First-principles data

SrAu2Sb (Cmcm) by r²SCAN => Au–Au nearest-neighbor distance 2.83 angstrom, nearest-neighbour Au–Sb distance 2.93 angstrom, nearest-neighbour Sr–Au distance 3.25 angstrom
Ni2Ca3 (#148) by r²SCAN => Ni–Ni nearest-neighbor distance 2.33 angstrom, nearest-neighbour Ca–Ni distance 2.84 angstrom
PbLi3 (#225) by r²SCAN => Li–Li nearest-neighbor distance 2.89 angstrom, nearest-neighbour Li–Pb distance 2.89 angstrom
L12 trititanium aluminide by r²SCAN => nearest-neighbour Ti–Al distance 2.86 angstrom, Ti–Ti nearest-neighbor distance 2.86 angstrom
modified spinel zinc silicate by r²SCAN => nearest-neighbour Si–O distance 1.64 angstrom, nearest-neighbour Zn–O distance 2.05 angstrom
SnAl2OBr6 (#14) by r2SCAN+rVV10 => nearest-neighbour Al–O distance 1.76 angstrom, nearest-neighbour Al–Br distance 2.27 angstrom, nearest-neighbour Sn–Br distance 2.76 angstrom
VSb3P6O24 (#146) by r2SCAN+U => nearest-neighbour P–O distance 1.49 angstrom, nearest-neighbour Sb–O distance 1.95 angstrom, nearest-neighbour V–O distance 1.99 angstrom
V6NiRh (Pm-3) by r²SCAN => V–V nearest-neighbor distance 2.31 angstrom, nearest-neighbour V–Ni distance 2.62 angstrom, nearest-neighbour V–Rh distance 2.63 angstrom